First-principles data

1. La2Pd4As3Te in C222, Si substituting for As (5-fold site), 1 in 9: PBEsol substitution energy -0.2 eV
2. YScAgIn in F-43m, neutral In-on-Ag antisite, 32-atom cell, from the pure elements: HSE06 (remark: doubtful: it includes the strain energy of another functional's geometry) defect formation energy -0.1 eV
3. rhombohedral NaSr<sub>3</sub>Be<sub>3</sub>B<sub>3</sub>O<sub>9</sub>F<sub>4</sub> in R3m, F<sub>i</sub><sup>×</sup>, supercell size: 46 atoms: r2SCAN+D4 net spin magnetic moment per cell 1 μB, largest local spin magnetic moment μ<sub>spin</sub> 0.267 μB
4. monoclinic Ca<sub>2</sub>MoO<sub>5</sub> (100) surface in C2, 12.9 Å thin film: HSEsol calculated band gap E<sub>g</sub> 4.2 eV